Simulation summary

## GeTiO4 (C2, No. 5), with the lattice vectors of GeSiO4
GGA-PBEsol results
average Ti-site bond length (4 nearest neighbors): 1.803 Å

## SnTiO4 (Cc, No. 9)
r²SCAN results
average Ti-site bond length (4 nearest neighbors): 1.808 Å